hydrogen-terminated silicon (110) with one hydrogen atom on every surface atom, band of the bend of SiH bonded to three Si (2 modes per cell) at the reacting site before the step Si-H* + HfCl4 → Si-HfCl3* + HCl, 1.3 nm² cell
functional: r²SCAN+rVV10
harmonic wavenumber of the band's lowest mode: 621 cm-1
harmonic wavenumber of the band's highest mode: 634 cm-1

α-cristobalite SiO2(101) with 4.9 single silanols per nm², band of the C-C stretch of CH bonded to two C and Hf (the higher in wavenumber of 2 such; 2 modes per cell) at the reacting site after the step O-Hf(C5H5)(NMe2)2* → O-HfH(C5H5)(NMe2)* + MeN=CH2 (earlier: HfCp(NMe2)3 binds at O-H and loses NMe2 as HNMe2), 1.6 nm² cell
functional: r²SCAN+rVV10
remark: such values missed their lab check in r2SCAN+rVV10; the product may have lower forms
harmonic wavenumber of the band's lowest mode: 1388 cm-1
harmonic wavenumber of the band's highest mode: 1395 cm-1